Simulation summary

Within r2SCAN, D023 Pd3Mn (I4/mmm) is found to have a states at the Fermi level of 0.77 per eV per atom.

InMg3Sc4 (I4/mmm) was studied in r2SCAN, where its states at the Fermi level equals 0.69 per eV per atom.

PtIrRhTa (Pmmm) was studied in r2SCAN, where its states at the Fermi level equals 0.61 per eV per atom.

Within r2SCAN, CsLiAmO3 (Cmcm) is found to have a states at the Fermi level of 0.30 per eV per atom.

Ta4CaS8 (P6_3/mmc) was studied in r2SCAN, where its states at the Fermi level equals 0.28 per eV per atom.

Within r2SCAN, Sr3Mg2Ag4 (C2/m) is found to have a states at the Fermi level of 0.54 per eV per atom.

Within r2SCAN, Au2Ag9Ba3 (Immm) is found to have a states at the Fermi level of 0.32 per eV per atom.

Within r2SCAN, Ga6Sc2Ca (P6/mmm) is found to have a states at the Fermi level of 0.40 per eV per atom.

La8In2Sn (Immm) was studied in r2SCAN, where its states at the Fermi level equals 0.97 per eV per atom.

RhScSi (Pnma) was studied in r2SCAN, where its states at the Fermi level equals 0.35 per eV per atom.

Sn2PtSc6 (P-62m) was studied in r2SCAN, where its states at the Fermi level equals 0.73 per eV per atom.

Within r2SCAN, Ir4Ni3V2 (C2/m) is found to have a states at the Fermi level of 0.93 per eV per atom.

Within r2SCAN, Pd2YSr (P4/mmm) is found to have a states at the Fermi level of 0.55 per eV per atom.

Within r2SCAN, ZnRh2B2 (I4/mmm) is found to have a states at the Fermi level of 0.23 per eV per atom.

Sn2PtRhMg4 (P-6m2) was studied in r2SCAN, where its states at the Fermi level equals 0.16 per eV per atom.

Within r2SCAN, GaZn2La (P6_3/mmc) is found to have a states at the Fermi level of 0.21 per eV per atom.

Within r2SCAN, Ca2PtZn2 (C2/c) is found to have a states at the Fermi level of 0.40 per eV per atom.

GaHf (Cmcm) was studied in r2SCAN, where its states at the Fermi level equals 0.45 per eV per atom.

Within r2SCAN, Pt2IrLa4 (C2/m) is found to have a states at the Fermi level of 0.62 per eV per atom.

CuZr4S8 (F-43m) was studied in r2SCAN, where its states at the Fermi level equals 0.28 per eV per atom.

Sr2Pd2As (C2/m) was studied in r2SCAN+rVV10, where its states at the Fermi level equals 0.43 per eV per atom.

Within r2SCAN, Au2RhLa5N (Cmc2_1) is found to have a states at the Fermi level of 0.61 per eV per atom.

Ga2Au2ZrSc (P-6m2) was studied in r2SCAN, where its states at the Fermi level equals 0.63 per eV per atom.

Cu5PdSi2 (Immm) was studied in r2SCAN, where its states at the Fermi level equals 0.29 per eV per atom.